Simulation summary

| compound | space group | system | functional | remark | result |
|---|---|---|---|---|---|
| Ba2 O6 Ti1 Zr1 | Pmm2, No. 25 | +1.5% uniaxial deformation along [001] | r2SCAN | doubtful | reciprocal of the direction-averaged inverse hole effective mass 1.366 mₑ |
| Cd1 S1 Se1 Zn1 | Pmm2, No. 25 | +2.4% uniaxial deformation along [010] | PBEsol | - | reciprocal of the direction-averaged inverse hole effective mass 0.232 mₑ; strain-induced change in total energy 2.440 meV atom⁻¹; uniaxial stress (tension positive) 1.476 GPa |
| Al2 Ga1 In2 Sb5 | Cm, No. 8 | (001)-plane biaxial strain: -4.5%, cell clamped out of plane | PBEsol | - | reciprocal of the direction-averaged inverse hole effective mass 0.131 mₑ; strain-induced change in total energy 52.71 meV atom⁻¹; avg. in-plane stress (+ = tension) -6.388 GPa |
| Br6 K2 Sc1 Tl1 | Fm-3m, No. 225 | - | PBEsol | - | reciprocal of the direction-averaged inverse hole effective mass 0.583 mₑ |